CrCu2ZnN (P4/mmm), -1.5% biaxial strain in the (001) plane; r2SCAN meta-GGA; net spin moment: 0.60 Bohr magnetons per atom
Al3 Fe5 (Cmmm), +1.5% strain along the [001] axis, no transverse cell relaxation; HSE06 hybrid DFT (remark: doubtful: the cells may be in different spin or electronic states, so their differences needn't come from the stated change); net spin moment: 1.60 Bohr magnetons per atom
NbRuCoGa (F-43m), on the lattice of NbRuCoAl; DFT (PBEsol); net spin moment: 0.25 Bohr magnetons per atom
CaTiBr5 (C2/c); HISS; net spin moment: 0.14 Bohr magnetons per atom
Cr1 Ni6 Rh1 (Fmmm); r2SCAN meta-GGA; net spin moment: 0.81 Bohr magnetons per atom
Ba2MgMnO6 (Fm-3m); LAK; net spin moment: 0.10 Bohr magnetons per atom
Li2 Mn1 Se4 Si1 (I-42m), biaxial ε∥ = +2.25%, (001) plane; PBEsol+SOC; net spin moment: 0.62 Bohr magnetons per atom